First-principles data

Q: What does HSE06 ΔSCF give for a Si atom (bonded to 2 O at 1.63 to 1.66 Å and 2 Si at 2.37 to 2.43 Å; 3.8 Å from the defect's centre; 2.1 Å into the Si from the interface) at a Si vacancy (charge 0; 2.1 Å into the Si from the interface) in a stack of SiO2 on silicon(001) strained 1.5% in biaxial tension (remark: atoms' shifts narrowly missed their lab check; one small model of the interface; atoms move off their sites; the frozen core made Si's shifts 12% too large in test molecules)?
A: The Si 2p core-level shift relative to the mean binding energy inside defect-free Si is 1.63 eV.